Computed values

Within DFT-HSE06, N replacing O, plus added H, near the interface of an amorphous Al$_2$O$_3$ layer on amorphous InGaZnO$_4$ (in the amorphous InGaZnO$_4$, 0.6 Å away from interface 2) (remark: one site in one model; includes a wider rearrangement of the stack; not checked against measurements) is found to have a binding energy (positive if bound) relative to interstitial H 4.7 Å into the amorphous InGaZnO4 (Fermi level at the CBM of amorphous InGaZnO4) of 1.00 eV. S on O's site next to a vacancy of O in β-Ga2O3 (C2/m) (on the O site with 3 Ga neighbours at a mean 1.91 Å and the O site with 3 Ga neighbours at a mean 1.87 Å, net spin 1 μB at charge +1 and 0 μB at charge 0, in a metastable form at charge +1) was studied in DD-r2SCAN (remark: one charge is never the lowest (negative U); such values missed their lab check), where its vertical emission energy if radiative (electron capture at charge +1) equals 1.39 eV and its vertical photoionization energy (electron release from charge 0) equals 3.97 eV. Within RPBE//rev-vdW-DF2, the reaction Ni(CH2CHCH2)(Cp)* → Ni(CH2CCH2)(Cp)* + H* on Si-terminated NiSi2(111) precovered with 5.2 I per nm² (in-plane cell area 1.15 nm²) (remark: the reactant is unbound in this method, so this means little) is found to have an activation barrier from the adsorbed reactant of 1.39 eV. Within DFT-r2SCAN, vanadium at the Ti position in orthorhombic TiSi$_2$ (Cmcm, #63) (chemical potentials bounded by the elemental phases or spontaneous vacancy formation, competing compounds not considered) (remark: not checked against measurements) is found to have a solution energy (Ti-rich, V from bulk V) of 0.68 eV and a solution energy (Si-rich, V from bulk V) of -0.73 eV. An In atom (bonded to 5 O and 1 H; to 6 O without the defect; 2.02 Å from the defect) at an O vacancy with one H 3.6 Å away (charge -1; as H on metal; the missing O was bonded to 2 In and 1 Ga; the metals nearest to the vacant site are Zn at 1.5 Å, In at 1.9 Å, Zn at 2.1 Å, Zn at 2.6 Å and Ga at 3.0 Å) in a-InGaZnO$_4$ obtained at a quenching rate of 270 K ps⁻¹ was studied in DFT-r2SCAN (remark: not checked against measurements; a learned potential made the glass; metals trap two of the electrons, and in HSE06 such forms are almost never as stable as charge +1; includes a lasting rearrangement of the glass; without the cell's charged background, about 0.2 eV higher per unit of positive charge; with the core hole its sign may differ), where its initial-state In 1s binding-energy shift (relative to its element's mean in the defect-free film) equals 0.30 eV and its initial-state In 1s binding-energy shift (relative to the same atom without the defect) equals 0.13 eV. Zr(CH$_2$)(CH$_3$)* → Zr(CH$_3$)* + CH$_2$* on D0₂₃ ZrAl$_3$(110) (Al-terminated) was studied in RPBE//rev-vdW-DF2 (remark: this method puts whole depositions too far uphill), where its reaction energy (each species adsorbed separately) equals -0.11 eV. Within rev-vdW-DF2, AlH3(N(CH3)3) adsorbed on Al-terminated Al3Ta(110) precovered with 7.2 CH3 per nm² (in-plane cell area 1.4 nm²) (remark: an adsorbed state may be short-lived; the layer has a lower arrangement that the search missed) is found to have a longest Al-H bond length within the adsorbate of 1.77 Å. Mg at the Ga position next to O at the P position in cubic GaP (charge -1, Cs symmetry, local vibrational mode: the 3rd highest of 3, in a phonon gap) was studied in DFT-r2SCAN (remark: its lab check passed, but had no case like this), where its isotope shift of the harmonic wavenumber (¹⁸O in place of ¹⁶O at the defect's O) equals -0.8 cm-1 and its isotope shift of the harmonic wavenumber (²⁶Mg in place of ²⁴Mg at the defect's Mg) equals -2.4 cm-1. Within transition-state theory with Eckart tunneling on PW6B95-D3(BJ)//ωB97X-D3(BJ), the gas-phase addition WOCl4 + HF → W(OH)Cl4F (remark: not checked against measurements; may be far slower at low pressure) is found to have a log10 of the rate constant in cm³ molecule⁻¹ s⁻¹ (100 °C, high-pressure limit) of -23.8, a log10 of the rate constant in cm³ molecule⁻¹ s⁻¹ (200 °C, high-pressure limit) of -21.6, a log10 of the rate constant in cm³ molecule⁻¹ s⁻¹ (300 °C, high-pressure limit) of -20.1 and a log10 of the rate constant in cm³ molecule⁻¹ s⁻¹ (400 °C, high-pressure limit) of -19.0. the reaction Rh(acac)(cod)* + H* → Rh(cod)* + Hacac* on Rh(111) precovered with 5.1 H per nm² (1.57 nm² cell, Hacac: acetylacetone (enol), acac: acetylacetonate, cod: 1,5-cyclooctadiene) was studied in harmonic transition-state theory on optB88-vdW//rev-vdW-DF2 (remark: the same calculation in rev-vdW-DF2 missed its lab check on clean surfaces' barriers; a lower path, on which other bonds change too, may exist; may be too fast, as any rise to the separated fragments isn't counted), where its log10 of the forward rate constant in s⁻¹ (200 °C, per site at unit coverages) equals 1.7, its log10 of the forward rate constant in s⁻¹ (300 °C, per site at unit coverages) equals 4.0 and its log10 of the forward rate constant in s⁻¹ (400 °C, per site at unit coverages) equals 5.6. The reaction O-NbF4* + H2O → O-NbF3(OH)* + HF (co-reactant's ligand exchange; following O-H* + NbF5 → O-NbF4* + HF; the grafted Nb is bonded to one O and one OH of the surface) on α-cristobalite SiO2(101) with 4.9 single silanols per nm² (1.63 nm² cell) was studied in HSE06-D3(BJ)//r2SCAN+rVV10, where its lowest unoccupied level of the slab (after the step, with any gaseous product gone, relative to vacuum) equals -3.66 eV. A C atom (bonded to 3 H and Al; one of 2 alike) of intact adsorbed AlMe2(OiPr) on bare, unpassivated (100) MgO (adsorbed at a surface density of 0.71 × 10¹⁴ per cm²) was studied in r2SCAN ΔSCF on r2SCAN+rVV10 geometries (remark: not checked against measurements), where its core-level C 1s binding-energy shift (relative to C bonded to 3 H and Al in gaseous AlMe2(OiPr)) equals -1.61 eV, its initial-state part of the C 1s shift (relative to C bonded to 3 H and Al in gaseous AlMe2(OiPr)) equals -0.61 eV and its final-state (screening) part of the C 1s shift (relative to C bonded to 3 H and Al in gaseous AlMe2(OiPr)) equals -1.00 eV.